Computed values

## TlAlPAs (space group P3m1), (11-20) surface, 8.2 Å film
DFT (PBEsol) results
calculated min. direct gap: 1.059 eV

## KAlMo2O8 (10-10) surface (space group P-3m1), 4.9 Å thin film
DFT (PBE) results
calculated min. direct gap: 0.723 eV